Crystal, Symmetry, Theory, Volume [Å³ per atom]
La4AuGa12, Im-3m, r2SCAN meta-GGA, 20.9